Simulation summary

[MACE-MPA-0 (machine-learned potential)] (10-10) C2 Ti1 V1 surface (R-3m), 5.2 Å thick: surface formation energy = 3.5 J/m^2
[DFT-LDA] Mo3 S7 Se1 V1 (Cm): density of states N(E) averaged over approximately EF ± 0.4 eV = 0.255 states/eV per atom
[PET-OMat-S (machine-learned potential)] Ga1 Se1, V_Ga⁰ in a sheet, Se-rich environment, 36 atoms per supercell: formation enthalpy = 0.6 eV
[GGA-PBE] VMoCo2Si2 (P-4m2) (remark: doubtful): density of states N(E) averaged over approximately EF ± 0.4 eV = 0.738 states/eV per atom
[GGA-PBEsol] Gd2 O3, (0001)-oriented film, slab thickness of about 12 Å: a-axis length = 3.702 Å, ⟨dNN⟩ = 2.298 Å, vertical distance between the top and bottom atoms = 10.00 Å
[GGA-PBE] (100) ordered Hf0.5Ti0.5Ge0.5Si1.5 surface (C2), 8.6 Å thick: density of states N(E) averaged over approximately EF ± 0.2 eV = 0.465 states/eV per atom
[PET-OMat-S (machine-learned potential)] ordered Cd0.6Hg0.2Mg0.1Zn0.1Se (P1): ΔEf = -0.6 eV/atom
[B3LYP] Cd3Hg5Zn2Te10 (P1) (remark: doubtful: it includes the strain energy of another functional's geometry): enthalpy of mixing ΔH_mix from the Cm end members Cd4ZnTe5 and Hg4ZnTe5 = 0.027 meV per atom
[GGA-PBEsol] ordered Sn0.5Ge0.25Si0.25 (P3m1), In_Sn (next to 4 Ge), 1 out of 16: substitutional energy = 0.2 eV
[r2SCAN+D3(BJ)] ordered MoS1.25Te0.75 (P3m1), substitutional vanadium impurity at the Mo site (site 4 of 4), 1 out of 16: substitutional energy = 0.0 eV
[GGA-PBE] W2GeSi3 (P4mm), (110) surface, 4.6 Å film (remark: doubtful): density of states N(E) averaged over approximately EF ± 0.2 eV = 0.738 states/eV per atom
[rev-vdW-DF2] C1 Ge1 Si2 (P3m1), Si_C⁰, 36-atom host supercell, chemical potentials taken from the elemental phases (remark: doubtful: it includes the strain energy of another functional's geometry): formation enthalpy = -0.7 eV
[EAM (force field)] Al2 Cu1 Ni1 Pt1 (P3m1): C44 = 38.60 GPa
[GGA-PBEsol] GeBi2Se2Te2 (R-3m), (10-11) surface, 7.1 Å film: surface formation energy = 0.3 J/m^2
[EAM (force field)] Al3Ni2 (R-3m), (0001) surface, 9.9 Å film: surface formation energy = 1.2 J/m^2
[MACE-MPA-0 (machine-learned potential)] Co1 Mo3 Ta3 W2 (R3): V/N = 16 Å³/atom
[MACE-MPA-0 (machine-learned potential)] PdTa2Te3Se3, sheet: ΔEf = -0.5 eV/atom
[AM05] 2H-BaCoO3 (P63/mmc): total magnetic moment per atom = 0.2 Bohr magnetons per atom
[r²SCAN] (10-11) Cu4 Pt1 surface (R-3m), 9.1 Å thick: work function φ = 4.8 eV
[GGA-PBE] A15 Ta3Sn (remark: doubtful: the average over energy may be far from the value at the Fermi level itself, and can even change the other way): density of states N(E) averaged over approximately EF ± 0.4 eV = 0.914 states/eV per atom
[MACE-MPA-0 (machine-learned potential)] Ge1 Si9 Sn2 (P31m): shear modulus (VRH average) = 38.33 GPa, E_Hill = 98.50 GPa, frequency of the highest optical mode at Γ in the computed cell = 405.8 cm-1, enthalpy of mixing ΔH_mix from the P3m1 end members SnSi3 and GeSi3 = -7.318 meV per atom, Poisson's ratio (Hill) = 0.285, theoretical Vickers hardness (Hv, empirical model) = 5.788 GPa
[r²SCAN] ordered CdS0.5Se0.5 (P3m1), V_Cd⁰ (next to 3 S and 1 Se), 36-atom host supercell, chemical potentials taken from the elemental phases: formation enthalpy = 4.2 eV
[AM05] (010) orthorhombic PtSi surface, 5.5 Å thick (remark: doubtful: the result may have an error that comes from the set-up or the analysis): density of states N(E) averaged over approximately EF ± 0.4 eV = 0.464 states/eV per atom
[r²SCAN] (001) Al5 Ni1 surface (P2/m), 6.6 Å thick: calculated bandgap energy = 0.0 eV
[GGA-PBEsol] C1 N2 Ti3 (P-3m1), H_i⁰, 48-atom host supercell, chemical potentials taken from the elemental phases: formation enthalpy = 1.4 eV
[r²SCAN] (010) Pb1 Si1 Sn2 surface (P21/m), 6.7 Å thick: surface formation energy = 0.6 J/m^2
[DFT-LDA] Ga1 Se1 Te1 Tl1 (P3m1), atomically thin sheet, 2 ML: reciprocal of the direction-averaged inverse hole effective mass = 1.322 m₀
[DFT-LDA] As2 S3 (P-1), atomically thin sheet, 1-layer: conduction band minimum below the vacuum level = 3.4 eV
[GGA-PBEsol] Ag1 Cu1 Sn1, (001)-oriented film, thickness ~13 Å, In replacing the outermost Sn atoms (remark: doubtful): density of states N(E) averaged over approximately EF ± 0.2 eV = 0.415 states/eV per atom
[HSEsol] Bi2 Se3, V_Bi⁰ in a sheet, 35-atom simulation cell: calculated largest spacing between adjacent energy levels near the Fermi level = 1.279 eV, calculated electronic gap between occupied and empty levels = 0.163 eV, largest atomic spin magnetic moment = 0.228 μ_B
[GGA-PBE] (11-20) Pd1 Pt1 Si4 surface (R-3m), 8.7 Å thick: density of states N(E) averaged over approximately EF ± 0.2 eV = 0.431 states/eV per atom
[SevenNet-0 (machine-learned potential)] rhombohedral LaAlO3 (R-3c), neutral La-on-Al antisite, 40-atom cell, from the pure elements: formation enthalpy = 4.4 eV